HfCl₄ adsorbed at the bare WC(0001) surface terminated by W atoms, coverage 1.14 per nm², intact; vdW-DF2 (remark: partly dissociated, with a bond stretched by over 18%; at best metastable, as a reacted form is lower in r2SCAN+rVV10); shortest bond from adsorbate Hf to surface W: 2.91 Å
HfCl4 adsorbed on bare W(110), coverage 0.88 per nm², intact; rev-vdW-DF2; shortest bond from adsorbate Hf to surface W: 2.76 Å